* CSi$_3$ in R-3m, no. 166: PBE density of states within about 0.2 eV of the Fermi energy 0.204 states/eV per atom
* Ni4SiGe3 in Pm, -1% biaxial strain in the (001) plane: PET-OMAD-S (machine-learned potential) V/N 12.7 Å3/atom
* SnSiO3 in R-3: PBE0@PBE calculated lowest direct bandgap 4.640 eV
* Na$_4$SnO$_4$ in P-1, no. 2, [001] axis strained uniaxially by -1%: PBE longest O bond length in the first coordination shell 2.007 Å, ⟨ε$_⊥$⟩ 0.308 %
* Au3Cu in Pm-3m, +1% uniaxial strain along [001]: r2SCAN ρ 16.78 g/cm3, ⟨d$_{NN}$⟩ 2.826 Å, minimum first-shell distance around Cu 2.826 Å, longest Cu bond length in the first coordination shell 2.846 Å, ⟨ε$_⊥$⟩ -0.419 %
* SnGe$_2$Te$_3$ in P-3m1, no. 164, [11-20] axis strained uniaxially by +3%: PBEsol a-axis lattice constant 4.276 Å, c lattice constant 10.36 Å, ρ 6.438 g/cm3, ⟨d$_{NN}$⟩ 2.991 Å, minimum first-shell distance around Ge 2.965 Å, longest Ge bond length in the first coordination shell 2.994 Å
* TiSiO$_4$ in Cmmm, no. 65: PBEsol+U calculated lowest direct bandgap 1.248 eV
* In$_3$PSb$_2$ in I-4m2, no. 119: PBE lowest zone-centre optic mode frequency (negative when imaginary) 36.31 cm-1
* Co4GeSi in P-6m2: PBE formation energy per atom -0.22 eV atom⁻¹
* TiSnS$_4$ in P2/m, no. 10, keeping the HfSnS$_4$ lattice: vdW-DF density of states within about 0.2 eV of the Fermi energy 0.210 states/eV per atom
* Cu2NiSe3 in P-6m2: SevenNet-l3i5 (machine-learned potential) V/N 19.6 Å3/atom
* GeSi3 in Cmcm, +4.5% uniaxial strain along [001]: GFN1-xTB (tight binding) strain-induced change in total energy 14.89 meV atom⁻¹, uniaxial tensile stress (negative in compression) 4.550 GPa
* Si$_2$N$_2$O in Cmc2$_1$, no. 36, [100] axis strained uniaxially by -2%: PBE (remark: doubtful) hole effective mass m$_h$* harmonically averaged over directions 2.829 m_0
* AuCuSn2 in P-3m1: PBE formation energy per atom -0.04 eV atom⁻¹
* BaSrNb$_2$O$_6$ in P4/mmm, no. 123: MACE-MPA-0 (machine-learned potential) bulk elastic modulus 163 GPa
* SnSi3C2Ge2 in Pmm2, +3% biaxial strain in the (001) plane: rev-vdW-DF2 density of states within about 0.2 eV of the Fermi energy 0.235 states/eV per atom
* VTa2NbO8 in Pmmm: PBEsol a-axis lattice constant 2.966 Å, unit cell dimension b 6.754 Å, c lattice constant 6.803 Å, ρ 7.720 g/cm3, ⟨d$_{NN}$⟩ 1.999 Å
* MnS in Cmc21, -2.25% uniaxial strain along [100], other dimensions held: MACE-MPA-0 (machine-learned potential) strain-induced change in total energy 1.551 meV atom⁻¹, uniaxial tensile stress (negative in compression) -0.908 GPa
* VN in P-62m, no. 189: PBE ρ 5.769 g/cm3, ⟨d$_{NN}$⟩ 1.933 Å, a-axis lattice constant 4.914 Å, c lattice constant 2.682 Å, shortest interatomic distance involving V 1.881 Å [expt.: VN (Fm-3m): density = 6.13 g/cm³ (298 K)]
* SrTi2ZrO6 in P4/mmm: r2SCAN V/N 11.6 Å3/atom
* Hg$_2$SSe in Cm, no. 8: PBEsol V/N 27.3 Å3/atom
* GeSe$_2$, nanosheet: PBEsol mean 2D Young's modulus 51.08 N/m
* Y$_2$Zn$_{17}$ in R-3m, no. 166: PBE (remark: doubtful) density of states within about 0.4 eV of the Fermi energy 0.248 states/eV per atom
* SrPbTi$_2$O$_6$ in P4/mmm, no. 123, (001)-plane biaxial strain: -2%: PBE V/N 12.0 Å3/atom
* SnTe$_2$ in Fd-3m, no. 227: PBE V/N 33.8 Å3/atom
* CoNi$_2$Si$_6$ in Immm, no. 71, (001)-plane biaxial strain: -0.5%: PBEsol density of states within about 0.2 eV of the Fermi energy 0.143 states/eV per atom, strain-induced change in total energy 0.697 meV atom⁻¹, mean in-plane stress (negative in compression) -1.697 GPa
* CaPt2Cd in Fm-3m: LDA (VWN) (remark: doubtful) density of states within about 0.2 eV of the Fermi energy 0.425 states/eV per atom
* monoclinic MnSb$_2$S$_4$, (001)-plane biaxial strain: +1.5%: r2SCAN calculated band-gap energy 1.02 eV [expt.: unstrained MnSb2S4 (phase not stated): band gap = 1.0 eV (600 to 750 K, thermal gap, electrical conductivity)]
* ScSbSeTe$_2$ in R3m, no. 160: LDA V/N 27.4 Å3/atom
* Zn$_2$TiGeO$_6$ in R3, no. 146: HSE06 calculated lowest direct bandgap 4.698 eV
* ScYAl2O6 in P-3m1: PBEsol lowest zone-centre optic mode frequency (negative when imaginary) 121.2 cm-1
* Zr$_5$C$_2$N$_3$ in C2/m, no. 12, [100] axis strained uniaxially by +0.75%: r2SCAN longest Zr bond length in the first coordination shell 2.356 Å, ⟨ε$_⊥$⟩ -0.154 %